Computed values

Compound  Space group  System  Method  Result
MgY2GeO6  R-3  (11-20) surface, 8.1 Å film  DFT (r2SCAN)  E_surf 1.27 J/m2
iron boride Fe3B2  P4/mbm, No. 127  -  hybrid DFT (HSE06)  magnetic moment 1.53 μB per atom